BuOH adsorbed on dried amorphous SiO2, with strained, exposed Si and 1.4 free OH per nm², coverage 0.69 per nm², intact | r²SCAN+rVV10 (remark: one small patch, and a learned potential made the glass; the surface is metastable, as it has a lower form) | distortion energy of the surface on adsorption 0.90 eV | adsorbate preparation energy 0.14 eV | interaction energy of the deformed adsorbate and surface -2.68 eV | nonlocal dispersion contribution to the adsorption energy -0.37 eV
CO$_2$ adsorbed on hydroxylated hexagonal La$_2$O$_3$(0001) with 10.0 OH per nm², coverage 0.83 per nm², intact | r²SCAN+rVV10 (remark: one of several forms of this termination; the surface is metastable, as it has a lower form; a bond of the surface opens) | distortion energy of the surface on adsorption 1.21 eV | adsorbate preparation energy 2.55 eV | interaction energy of the deformed adsorbate and surface -5.29 eV | nonlocal dispersion contribution to the adsorption energy -0.23 eV | change in zero-point energy upon adsorption 0.05 eV | harmonic wavenumber of the highest-frequency adsorbate mode 1610 cm⁻¹
HfBr4 adsorbed on bare θ-TaN(0001), ending in Ta, coverage 1.12 per nm², intact | r²SCAN+rVV10 (remark: partly dissociated, with a bond stretched by over 18%; the surface is metastable, as it has a lower form; at best metastable, as a reacted form is lower in r2SCAN+rVV10) | distortion energy of the surface on adsorption 0.32 eV | adsorbate preparation energy 4.95 eV | interaction energy of the deformed adsorbate and surface -9.70 eV | nonlocal dispersion contribution to the adsorption energy -0.99 eV | change in zero-point energy upon adsorption 0.02 eV | harmonic wavenumber of the highest-frequency adsorbate mode 219 cm⁻¹
H$_2$O on the fully Si–F terminated Si(111) surface, coverage 0.87 per nm², intact | r²SCAN+rVV10 (remark: an idealized termination) | distortion energy of the surface on adsorption 0.20 eV | adsorbate preparation energy 0.01 eV | interaction energy of the deformed adsorbate and surface -0.50 eV | nonlocal dispersion contribution to the adsorption energy -0.12 eV | change in zero-point energy upon adsorption 0.07 eV | harmonic wavenumber of the highest-frequency adsorbate mode 3884 cm⁻¹